DFT results

Sr2MoAlO6 in Fm-3m, neutral Al-on-Mo antisite, 40-atom cell, from the pure elements by PBEsol → formation energy -3.01 eV
Hf8C2N3 in C2/m, neutral vacancy on the C sublattice, 26 atoms per supercell, pure elements as reference by HSE06 (remark: doubtful: it includes the strain energy of another functional's geometry) → formation energy 1.72 eV
Cd7SnS2Se6 in P1, neutral Se-on-S antisite defect (next to 6 Cd), 32 atoms per supercell, pure elements as reference by vdW-DF2 (remark: doubtful: it includes the strain energy of another functional's geometry) → formation energy 0.58 eV
Sr6CSeCl6 in P4/mmm, neutral vacancy on the Cl sublattice (site 1 of 3), 28 atoms per supercell, pure elements as reference by r2SCAN → formation energy 4.84 eV
K2AuAsS4 in P21/m, neutral Au-on-As antisite, 32-atom cell, from the pure elements by PET-OMat-S+D3(BJ) (machine-learned potential) → formation energy 3.35 eV
Li2HOCl in P4mm, neutral Li vacancy, 40-atom cell, from the pure elements by r2SCAN+D4 (remark: doubtful: it includes the strain energy of another functional's geometry) → formation energy 5.09 eV
TaV2Ru in F-43m, neutral vacancy on the vanadium sublattice (next to 4 Ta and 4 V), 32 atoms per supercell, pure elements as reference by HSE06 (remark: doubtful: it includes the strain energy of another functional's geometry) → formation energy 1.91 eV
Pt5TlAs in P4/mmm, neutral Pt vacancy (12-fold site), 28-atom cell, from the pure elements by PET-OMAD-S (machine-learned potential) → formation energy 0.47 eV
Ti2Sn3S6Se4 in P3m1, neutral vacancy on the S sublattice (site 2 of 6), 45 atoms per supercell, pure elements as reference by MACE-MPA-0+D3(BJ) (machine-learned potential) → formation energy 2.24 eV
Ge7Si3 in Cm, neutral Si-on-Ge antisite defect (site 4 of 7), 30-atom supercell, Si-rich conditions by LDA (remark: doubtful: it includes the strain energy of another functional's geometry) → formation energy 0.05 eV
Ta2Pt9Ag in P4/mmm, neutral vacancy on the Ta sublattice, 24 atoms per supercell, pure elements as reference by SCAN+rVV10 (remark: doubtful: it includes the strain energy of another functional's geometry) → formation energy 4.32 eV
BaAgCuSb2 in P4/nmm, neutral Sb vacancy (5-fold site), 30-atom cell, from the pure elements by MACE-MPA-0 (machine-learned potential) → formation energy 1.85 eV
Ca2PtPd3Al4 in P-4m2, neutral Ca-on-Al antisite defect (site 3 of 3), 40 atoms per supercell, pure elements as reference by PBEsol → formation energy 1.43 eV
CuCoCr4S8 in F-43m, neutral Cr vacancy, 28-atom cell, from the pure elements by r2SCAN → formation energy 4.73 eV
BaLaAgS3 in C2/m, neutral La-on-Ag antisite, 36-atom cell, from the pure elements by r2SCAN+D3(BJ) → formation energy -2.22 eV
PdN2O6, neutral O vacancy (site 1 of 3) in a sheet, 36-atom cell, from the pure elements by SevenNet-l3i5 (machine-learned potential) → formation energy 0.68 eV